{"formula": "Co3Pd4Ni", "sg": "Pmm2", "xc": "DFT-PBEsol", "lowest optical phonon at the zone centre (negative if imaginary) [cm⁻¹]": 53.75}
{"formula": "V6NiPd", "sg": "Pm-3", "xc": "SevenNet-l3i5 (machine-learned potential)", "lowest optical phonon at the zone centre (negative if imaginary) [cm⁻¹]": 143.9}
{"formula": "C32H34N2O2S2", "sg": "P-1", "xc": "rVV10", "remark": "doubtful: the cell isn't fully relaxed", "lowest optical phonon at the zone centre (negative if imaginary) [cm⁻¹]": 32.78}
{"formula": "MnFeS2", "sg": "P-4m2", "xc": "rev-vdW-DF2", "remark": "doubtful", "lowest optical phonon at the zone centre (negative if imaginary) [cm⁻¹]": 201.8}
{"formula": "GaAsO3", "sg": "R3m", "xc": "DFT-PBEsol", "lowest optical phonon at the zone centre (negative if imaginary) [cm⁻¹]": 187.2, "mean electronic relative permittivity": 4.204, "long-wavelength refractive index (mean over directions)": 2.050, "birefringence (extraordinary less ordinary index)": -0.064}
{"formula": "HfTi3P2", "sg": "I4mm", "xc": "hybrid DFT (HSE06)", "lowest optical phonon at the zone centre (negative if imaginary) [cm⁻¹]": 129.6}
{"formula": "AuIn3P2Te2", "sg": "P-4m2", "xc": "DFT (r2SCAN)", "lowest optical phonon at the zone centre (negative if imaginary) [cm⁻¹]": 12.94}
{"formula": "BaCaO2", "sg": "P4/nmm", "xc": "PET-OMat-S (machine-learned potential)", "lowest optical phonon at the zone centre (negative if imaginary) [cm⁻¹]": -52.59}
{"formula": "Ti5Cd3", "sg": "Cmmm", "xc": "PET-OMat-S (machine-learned potential)", "lowest optical phonon at the zone centre (negative if imaginary) [cm⁻¹]": 91.62}
{"formula": "TiNiCu2", "sg": "F-43m", "xc": "EAM (force field)", "lowest optical phonon at the zone centre (negative if imaginary) [cm⁻¹]": 181.1}
{"formula": "Na2SnBr4", "sg": "Cmmm", "xc": "DFT (LDA)", "lowest optical phonon at the zone centre (negative if imaginary) [cm⁻¹]": 38.89}
{"formula": "AuPbSeF", "sg": "P4/nmm", "xc": "DFT-PBEsol", "lowest optical phonon at the zone centre (negative if imaginary) [cm⁻¹]": -70.37}
{"formula": "Au3Ni4In2", "sg": "C2/m", "xc": "DFT-PBEsol", "lowest optical phonon at the zone centre (negative if imaginary) [cm⁻¹]": 54.15}
{"formula": "C2N4O4S3", "sg": "C2/c", "case": "at 1.5 GPa", "xc": "HSE06+D3(BJ)", "lowest optical phonon at the zone centre (negative if imaginary) [cm⁻¹]": 45.29}
{"formula": "Hf4NiGaN2", "sg": "P-6m2", "xc": "PET-OMat-S (machine-learned potential)", "lowest optical phonon at the zone centre (negative if imaginary) [cm⁻¹]": 51.28}
{"formula": "Lu6Se5", "sg": "C2/m", "xc": "DFT-PBEsol", "lowest optical phonon at the zone centre (negative if imaginary) [cm⁻¹]": 40.03}